Calculated properties

We ran HSE06 ΔSCF on r2SCAN+rVV10 geometries on a Ti atom (in C2H8NOTi; bonded to O and N, and to 2 O of the surface) of the adsorbed product of the step (O)2Ti(NMe2)2* + H2O → (O)2Ti(NMe2)(OH)* + HNMe2 (earlier: Ti(NMe2)4 binds at O-H and loses NMe2 as HNMe2, then the grafted group loses NMe2 as HNMe2 to another O-H) on hydroxylated anatase TiO<sub>2</sub>(001) slab with 4.7 terminally bound OH per nm² of surface (coverage 0.78 per nm²) (remark: its lab check passed, but had no case like this; the real surface's full reconstruction is left out; one NMe2 had taken a further hydrogen beforehand, which the equation doesn't show; the product may have lower forms; less sure, as electrons probably drifted into a level that the hole pulls down; less sure for a transition metal in a compound) and found that its core-level Ti 2p3/2 binding-energy shift (relative to the substrate's own line) is -0.38 eV.